First-principles data

With LAK on r2SCAN geometries, we obtain for a Zn atom (bonded to 4 O at 1.86 to 2.09 Å) in amorphous phase of InGaZnO4 (3 K/ps quench) (defect-free, quenched sample 2) (remark: such values missed their lab check; a learned potential made the glass) a ⁶⁷Zn NQCC (C_Q) of -26.8 MHz.